Simulation summary

Task: estimate the DFT (PBEsol) result for Cu4PtAl5 in P4/mmm.
Answer: bulk modulus 137 GPa

Task: estimate the OFR2 result for Zr₆IrBiSb in P6̄.
Answer: density of states within about 0.4 eV of the Fermi level 0.817 states/eV per atom

Q: What does mTASK give for SiBr₃ in R3̄?
A: The hole mass (harmonic mean over directions) is 2.965 m_e.

Task: estimate the DFT (PBEsol) result for CoInAl₄ in Pm.
Answer: volume 17 Å³ per atom

Task: estimate the HSE06 hybrid DFT result for Cr₂FeGaN in P4/mmm.
Answer: computed band gap 0.0 eV

Task: estimate the DFT-LDA result for rutile MoO2 in P42/mnm (remark: doubtful: the run may have ended in a false, metastable or unconverged electronic or spin state).
Answer: density of states within about 0.2 eV of the Fermi level 1.208 states/eV per atom

Q: What does r2SCAN meta-GGA give for MnPt₂Co₃ in C2/m?
A: The volume is 13 Å³ per atom.

Task: estimate the TM result for Ti₃Rh₂In₃ in P6̄2m.
Answer: density of states within about 0.2 eV of the Fermi level 0.548 states/eV per atom

Task: estimate the r2SCAN meta-GGA result for BaSr₂Ti₃O₉ in P3̄m1 (biaxially strained by +0.8% in the (0001) plane).
Answer: volume 12 Å³ per atom

Task: estimate the HSE06 hybrid DFT result for WGaI₆ in F4̄3m.
Answer: lowest optical phonon at the zone centre (negative if imaginary) -62.26 cm⁻¹

Q: What does HSE06+D3 give for C₆H₈O₄ in P1 (biaxially strained by +2.4% in the (010) plane) (remark: doubtful)?
A: The hole mass (harmonic mean over directions) is 4.646 m_e.

Q: What does RPA@r²SCAN give for CoNi₂Al₃ in P3̄m1?
A: The energy of formation is -0.6 eV per atom.

Task: estimate the DFT-LDA result for MoNi₇ in P6̄m2.
Answer: volume 11 Å³ per atom

Task: estimate the PET-MAD-S 1.6 (machine-learned potential) result for HfTaGaC in P3̄m1.
Answer: energy of formation -0.7 eV per atom

Task: estimate the r2SCAN meta-GGA result for ZrVO4 in P2/c (no spin).
Answer: density of states within about 0.4 eV of the Fermi level 0.608 states/eV per atom and energy relative to the ferromagnetic start 491.6 meV per V atom

Q: What does DFT (PBEsol) give for Ni2Fe3Co2 in Imm2?
A: The net moment is 1.7 μB per atom.